Computed values

[r2SCAN meta-GGA] amorphous form of Ga2O3, O atom (bonded to 3 Ga; 3.09 Å from the defect) at an O vacancy holding one H (charge -1; as H on metal; the missing O was bonded to 3 Ga; nearest metals Ga at 1.1 Å, Ga at 1.6 Å, Ga at 2.5 Å, Ga at 3.1 Å and Ga at 3.4 Å) (remark: such values missed their lab check; a learned potential made the glass; metals trap two of the electrons, and in HSE06 such forms are almost never as stable as charge +1): quadrupole coupling C_Q of ¹⁷O = 5.71 MHz, field-gradient asymmetry η = 0.27
[HSE06 (relaxed in HSE06)] O-vacancy defect in an a-In-Ga-O film composition of In:Ga = 1:5 (atomic), N = 180 atoms, sample 7 (remark: a learned potential made the glass; not checked against measurements): long-range migration barrier from the deepest site (charge +2) = 1.29 eV
[rev-vdW-DF2] single Na atom on free-standing ML 1H-TaS2 with one empty S column, at its adsorption site: Bader charge of Na = 0.87 e, Hirshfeld moment of Na = 0.00 μB, net spin moment = 0 μB, shortest Na-S distance = 2.91 Å, shortest Na-Ta distance = 3.42 Å
[ωB97M-V//ωB97X-D3(BJ)] gas-phase dissociation CF3CH=CHF⁺ → CF3CHCF + H⁺, parent molecule: (E)-1,3,3,3-tetrafluoropropene (remark: not checked against measurements): dissociation energy at 0 K = 7.64 eV
[r2SCAN+rVV10] methylated amorphous SiO2 (a model of SiOCH), with 2.8 Si-CH3 and 1.4 OH per nm², carrying the product of O-H* + RuCpEt(CO)2 → O-RuEt(CO)2* + CpH, reaction RuEt(CO)2* + H2 → RuH(CO)2* + C2H6, 1.45 nm² supercell (remark: one patch of a glass that a learned potential made; the slab may have a lower form): Bader charge of the reacting Ru atom at the transition state = 0.96 e, Bader charge of the reacting C atom at the transition state = -0.12 e
[harmonic transition-state theory on r2SCAN+rVV10//rev-vdW-DF2] loss of one H atom from adsorbed CH3CHC(O)CHCCHC to the Ru(0001) surface, leaving CH2CHC(O)CHCCHC* and H* (remark: the same calculation in rev-vdW-DF2 missed its lab check on barriers): log10 of the forward rate constant in s⁻¹ (200 °C) = 10.7, log10 of the forward rate constant in s⁻¹ (300 °C) = 11.1, log10 of the forward rate constant in s⁻¹ (400 °C) = 11.3, log10 of the backward rate constant in s⁻¹ (300 °C, per site at unit coverages) = 4.6
[PBEsol ΔSCF on r2SCAN+rVV10 geometries] bare (0001)-oriented cobalt surface, Cl atom (bonded to 3 Co of the surface) of reacted MoCl5 (split into Cl4Mo (on Co) and Cl (on Co)), adsorbed at a surface density of 1.19 × 10¹⁴ per cm² (remark: not checked against measurements; other products may be lower): core-level Cl 2p3/2 binding-energy shift (relative to Cl bonded to H in gaseous HCl, after adding the adsorbate-free surface's work function) = -3.69 eV
[RPBE] Σ27 (115)[1-10] symmetric tilt grain boundary in bcc Mo (remark: the same calculation in r2SCAN missed its lab check): grain boundary energy = 2.041 J/m²
[HISS] F on O's site in amorphous In-Ga-Zn oxide (In:Ga:Zn = 3:2:1), at an O site originally bonded to Ga at 1.91 Å, In at 2.17 Å, In at 2.21 Å, Zn at 2.24 Å, Fermi level at the conduction band minimum, against ½F2 and ½O2 (remark: a learned potential made the glass; not checked against measurements; one site in one model): formation energy (charge +1) = -0.71 eV, formation energy (charge -1) = 0.65 eV
[r2SCAN+rVV10] slab model of the orthorhombic Pca21 ZrO2 (001) surface (free-standing, 6 cation layers), polar axis c, with 1 × (O added as a peroxide) on each face per 27 Å² cell, faces named by its polarization as cut (remark: not checked against measurements; the film left that phase as it relaxed, and what it became depends on the search): mean bond length of peroxide O bound to 2 cations (at the polarization's positive face) = 2.21 Å, mean Bader charge of peroxide O bound to 2 cations (at the polarization's positive face) = -0.68 e
[r2SCAN meta-GGA] D022 Al3Nb(112) / 7.3 Cl atoms per nm² / D022 Al3Nb(112) junction, layers listed bottom-up, with close-packed rows aligned and the two leads in twin orientation (remark: this method missed its lab check; an idealized interface; it has moments that may be an artifact): work of separation (at the weakest cut) = 0.27 J/m²
[r2SCAN with semicore states] amorphous Ga-Zn oxide (Ga:Zn = 1:1), Ga atom (bonded to 4 O at 1.84 to 1.92 Å), defect-free, quenched sample 2 (remark: such values missed their lab check; a learned potential made the glass): quadrupole coupling C_Q of ⁷¹Ga = 21.5 MHz